Computed values

r²SCAN + Boltzmann transport with a constant mean free path gives LaPdTl [P-62m, hexagonal] (r2SCAN-optimized geometry) (remark: this method missed its lab check; so anisotropic that a polycrystal's value can lie far from the mean) an ordinary weak-field Hall coefficient at 295 K (negative if electron-like) (field along a) of 1.25 ×10⁻¹⁰ m³/C, an ordinary weak-field Hall coefficient at 295 K (negative if electron-like) (field along c) of 12.2 ×10⁻¹⁰ m³/C and an ordinary weak-field Hall coefficient at 295 K (negative if electron-like) (averaged over directions) of 4.90 ×10⁻¹⁰ m³/C.